1. Li2RuSb2 in Cmcm, Sn substitutional on Sb (Sn_Sb), x_Sn = 25%: vdW-DF-cx average DOS within approximately ±0.4 eV of the Fermi level 0.579 states/eV per atom
2. FeCoB2 in Pmn2_1, neutral vacancy on the B sublattice (V_B) (site 1 of 2), 32-site supercell: DFT-PBEsol average DOS within approximately ±0.4 eV of the Fermi level 0.717 states/eV per atom, spin polarization ratio near the Fermi energy -53.20 %, net magnetic moment of the simulation cell (spin only) 11.09 Bohr magnetons, highest spin magnetic moment among all atomic sites 1.536 Bohr magnetons
3. InAg2Sb in Pmm2: DFT (LDA) average DOS within approximately ±0.4 eV of the Fermi level 0.360 states/eV per atom, highest Γ-point phonon frequency of the simulation cell 141.4 cm⁻¹
4. MoSi2-type Ti2Zn in I4/mmm: DFT (LDA) average DOS within approximately ±0.4 eV of the Fermi level 0.945 states/eV per atom
5. Cd3SSe2 in P-3m1, Sb substitutional on S (Sb_S), sublattice concentration 1/4: DFT (LDA) (remark: doubtful: the average over energy may be far from the value at the Fermi level itself, and can even change the other way) average DOS within approximately ±0.4 eV of the Fermi level 0.286 states/eV per atom
6. ordered Zr0.25Ti0.75GeSi in C222: DFT-PBEsol average DOS within approximately ±0.4 eV of the Fermi level 0.348 states/eV per atom, ΔE_mix vs. F222 TiGeSi and F222 ZrGeSi 14.97 meV/atom
7. RuIr2Si6 in P-3m1, neutral Ru on the Si site (Ru_Si) (next to 4 Ir), 36-site supercell: LAK average DOS within approximately ±0.4 eV of the Fermi level 0.392 states/eV per atom
8. TaWN2 in Pmm2, C substitutional on N (C_N) (next to 2 Ta and 4 W), x_C = 4.17%: DFT-r2SCAN average DOS within approximately ±0.4 eV of the Fermi level 0.355 states/eV per atom
9. TiWAl6 in C2/m, In substitutional on Al (In_Al) (next to 8 Al, 2 Ti and 2 W), sublattice concentration 1/18: AM05 average DOS within approximately ±0.4 eV of the Fermi level 0.322 states/eV per atom
10. LiBa3N in P63/mmc, neutral Li vacancy, 30-atom cell: DFT-PBEsol average DOS within approximately ±0.4 eV of the Fermi level 0.839 states/eV per atom
11. Nb2VCN2 in I4/mmm, neutral vacancy on the Nb sublattice (v_Nb), 30-site supercell: LAK average DOS within approximately ±0.4 eV of the Fermi level 0.388 states/eV per atom
12. RuO2 (ruthenium(IV) oxide) in P4_2/mnm, Bi substitutional on Ru (Bi_Ru), x_Bi = 12.5%: DFT-r2SCAN average DOS within approximately ±0.4 eV of the Fermi level 0.574 states/eV per atom
13. LaB12Pb in P4/mmm: DFT-PBEsol average DOS within approximately ±0.4 eV of the Fermi level 0.096 states/eV per atom
14. ordered W0.4Mo0.6C in P-6m2: DFT-PBE average DOS within approximately ±0.4 eV of the Fermi level 0.201 states/eV per atom
15. TaWS3Se in P3m1, Sb substitutional on Se (Sb_Se), sublattice concentration 1/4: rev-vdW-DF2 average DOS within approximately ±0.4 eV of the Fermi level 0.550 states/eV per atom
16. Zr2FeCo3 in R-3m: vdW-DF-cx average DOS within approximately ±0.4 eV of the Fermi level 1.178 states/eV per atom, spin polarization ratio near the Fermi energy -21.10 %, highest spin magnetic moment among all atomic sites 1.831 Bohr magnetons
17. TaW2MoN4 in Amm2: DFT-r2SCAN average DOS within approximately ±0.4 eV of the Fermi level 0.413 states/eV per atom
18. PtLi2H2 in I4/mmm: DFT-PBE average DOS within approximately ±0.4 eV of the Fermi level 0.095 states/eV per atom
19. MnP-type nickel monosilicide: DFT (LDA) average DOS within approximately ±0.4 eV of the Fermi level 0.289 states/eV per atom
20. Ti2VMoSi8 in C222: DFT-r2SCAN average DOS within approximately ±0.4 eV of the Fermi level 0.336 states/eV per atom, ΔE_mix vs. F222 TiMoSi4 and F222 TiVSi4 0.313 meV/atom
21. WTi4C5 in R-3m, Nb substitutional on Ti (Nb_Ti) (site 2 of 2), x_Nb = 25%: DFT-r2SCAN average DOS within approximately ±0.4 eV of the Fermi level 0.290 states/eV per atom
22. fluorite-type titanium hydride, Bi substitutional on Ti (Bi_Ti), sublattice concentration 1/8: DFT-PBEsol (remark: doubtful: the average over energy may be far from the value at the Fermi level itself, and can even change the other way) average DOS within approximately ±0.4 eV of the Fermi level 0.493 states/eV per atom
23. 211 MAX phase vanadium aluminum carbide, Ga substitutional on Al (Ga_Al), sublattice concentration 1/8: DFT-PBEsol average DOS within approximately ±0.4 eV of the Fermi level 0.545 states/eV per atom
24. MnFe7N2 in P4/mmm, neutral Fe on the N site (Fe_N), 40-site supercell: DFT-PBE average DOS within approximately ±0.4 eV of the Fermi level 0.997 states/eV per atom, spin polarization ratio near the Fermi energy -24.88 %, net magnetic moment of the simulation cell (spin only) 75.45 Bohr magnetons, highest spin magnetic moment among all atomic sites 3.591 Bohr magnetons